Computed values

crystal  symmetry  case  functional  result
tetragonal AgCuAl2Te4  I-4  under biaxial strain of +2% in the (100) plane  DFT-r2SCAN  lattice parameter c 12.36 Å; theoretical density 5.184 g/cc; mean nearest-neighbour (NN) spacing 2.645 Å; d_min(Te–first shell) 2.613 Å; maximum first-shell Te–neighbour separation r_max 2.786 Å; strain perpendicular to the (100) plane -2.392 %
rhombohedral C9Si  R3m  -  DFT-HSE06  computed minimum direct band gap 4.215 eV
cubic Hf2CoCu  Fm-3m  -  PET-OMat-S (machine-learned potential)  E_form -0.25 eV atom⁻¹
Mg3ZnS4  R-3m  -  DFT-HSE06  computed minimum direct band gap 3.203 eV
monoclinic ScSbSe3  P2_1/m  -  optB86b-vdW  directionally averaged hole effective mass (harmonic mean) 0.604 mₑ
orthorhombic In3PAsSb  C222_1  -  DFT-r2SCAN  E_form -0.32 eV atom⁻¹
orthorhombic PdNi3Si4  Amm2  under biaxial strain of +1% in the (100) plane  optPBE-vdW  computed bandgap 0.00 eV
Nb3TiRh2  P4mm  -  DFT-r2SCAN  lowest zone-center optical phonon frequency (negative if imaginary) 68.03 cm^-1